When Mg5CdPt4Au2 (I4/mmm) is calculated with PET-OMat-S (machine-learned potential), the bulk elastic modulus is 110 GPa.
When SrGeBr6 (No. 225) is calculated with HISS, the bulk elastic modulus is 20 GPa.
When NbMn4Al (No. 216) is calculated with MACE-MPA-0 (machine-learned potential), the bulk elastic modulus is 199 GPa.
We ran GGA-PBEsol on Hf2SiGe (No. 31) and found that its bulk elastic modulus is 150 GPa.